First-principles data

Within DFT (r2SCAN), tetragonal Ti$_2$TaMn$_3$(110) surface [#123] (4.2 Å film) (remark: doubtful: a missing or small moment may come from starting with too little spin, or none) is found to have a WF of 4.2 eV. The (001) surface of In4Sn [P4/nbm] (13.1 Å film) was studied in DFT (LDA) (remark: doubtful), where its WF equals 4.0 eV. tetragonal RhCu$_4$Zn$_5$(110) surface [#123] (4.2 Å film) was studied in BEEF-vdW, where its WF equals 4.7 eV. Within DFT (r2SCAN), orthorhombic Nb$_6$Mo$_5$Cu(001) surface [#71] (20.2 Å film) is found to have a WF of 4.7 eV. trigonal Hg$_2$NbF$_6$(10$\bar{1}$0) surface [#162] (4.3 Å film) was studied in hybrid DFT (HSE06), where its WF equals 6.0 eV. monoclinic Ti$_2$Pt$_3$Zn(100) surface [#12] (8.2 Å film) was studied in DFT-PBEsol, where its WF equals 4.2 eV. tetragonal VMo$_2$(001) surface [#139] (13.8 Å film) was studied in DFT (r2SCAN), where its WF equals 3.9 eV. A (10$\bar{1}$0)-oriented film of MoPd$_5$ (about 8 Å thick ({11-20} on the underlying hexagonal axes)) was studied in SCAN+rVV10, where its WF equals 4.8 eV. The (100) surface of UBi2 [P4/nmm] (11.0 Å film) was studied in DFT-PBEsol (remark: not the ground state), where its WF equals 3.9 eV. tetragonal Pd$_5$Ni$_2$(100) surface [#139] (6.7 Å film) was studied in HLE17, where its WF equals 5.3 eV. Within BEEF-vdW, tetragonal Fe$_2$CoPt(100) surface [#119] (5.4 Å film) is found to have a WF of 4.8 eV. A neutral $\mathrm{Va_{S}}$ center (site 1 of 3) in a sheet of V$_2$Sn$_2$S$_3$Se$_5$ (36-atom cell) was studied in DFT-PBEsol (remark: doubtful), where its WF equals 5.3 eV. A (001)-oriented film of Sc$_4$TiSb$_5$ (about 14 Å thick ({100} on the underlying cubic axes), with La for the outermost Sc) was studied in v2-sregTM, where its WF equals 4.5 eV. A (001)-oriented film of Ag$_4$SnSe$_5$ (about 8 Å thick, with Zr for the outermost Sn) was studied in DFT-PBEsol, where its WF equals 5.3 eV. The (100) surface of La2AlSi [P21/m] (17.5 Å film) was studied in WC, where its WF equals 3.5 eV. Within DFT-PBEsol, orthorhombic CaYPt$_2$(010) surface [#38] (9.6 Å film) is found to have a WF of 3.5 eV.